DFT results

Lu2O3(111) surface in Ia-3, No. 206, outermost layer 3 O, subsurface 3 O and 3 O, from the bulk band edges
functional: r2SCAN
ionization energy: 6.08 eV

LiTaO2(10-10) surface in P6_3/mmc, No. 194, outermost layer Ta (out of TaO2), subsurface 2 O (out of TaO2) and 2 Li, from the bulk band edges
functional: r2SCAN
ionization energy: 4.00 eV

InIrSe3(0001) surface in R-3, No. 148, outermost layer a half-occupied layer of In, subsurface 3 Se, from the bulk band edges
functional: r2SCAN+rVV10
ionization energy: 5.03 eV

SrErCuS3(011) surface in Cmcm, No. 63, outermost layer Cu, subsurface S, from the bulk band edges
functional: r2SCAN
remark: 4f levels left out
ionization energy: 5.48 eV

KNH2(001) surface in P2_1/m, No. 11, outermost layer 2 H, subsurface N, from the bulk band edges
functional: HSE06
ionization energy: 4.62 eV

monoclinic Ga2Se3(010) surface, outermost layer a half-occupied layer of Ga2Se2, subsurface GaSe, from the bulk band edges
functional: HSE06
ionization energy: 6.54 eV

ZnRhF6(01-12) surface in R-3, No. 148, outermost layer F, subsurface 2 F, from the bulk band edges
functional: HSE06
ionization energy: 10.34 eV

InAsO4·H2O(1-10) surface in P-1, No. 2, outermost layer H (out of H2O), subsurface OH (out of H2O) and O, from the bulk band edges
functional: HSE06
ionization energy: 8.75 eV

Ag2MnTeO6(0001) surface in R3, No. 146, outermost layer Ag, subsurface 3 O and Te, from the bulk band edges
functional: r2SCAN+U
ionization energy: 5.24 eV

BaV2O6(010) surface in C2/m, No. 12, outermost layer BaV2O6, subsurface BaV2O6, from the bulk band edges
functional: HSE06
ionization energy: 7.76 eV

Gd3CI3(10-1) surface in P2_1/m, No. 11, outermost layer 2 I, subsurface Gd, from the bulk band edges
functional: HSE06
ionization energy: 3.57 eV

melilite-type Ba2ZnGe2OS6(201) surface, outermost layer S, subsurface S, S and Ge, from the bulk band edges
functional: HSE06
ionization energy: 6.92 eV

Cu2CdGeSe3S(010) surface in Cm, No. 8, outermost layer a half-occupied layer of CuSe, subsurface CdGeSeS, from the bulk band edges
functional: HSE06
ionization energy: 5.99 eV

Cu2HgSiSeS3 in Cm, (110) surface, ending in half a plane of Hg over S, from the bulk band edges
functional: HSE06
ionization energy: 5.62 eV

příbramite (CuSbSe2), (102) slab, outermost layer Se, subsurface 2 Cu, from the bulk band edges
functional: r2SCAN+rVV10
ionization energy: 4.89 eV
lab value: CuSbSe2 (Pnma): ionisation energy 4.88 eV (hydrazine solution-processed film)

Ba3Zr2TiO9(10-12) surface in P-3m1, No. 164, outermost layer a half-occupied layer of O, subsurface Ba3Zr2TiO3, from the bulk band edges
functional: r2SCAN
ionization energy: 6.25 eV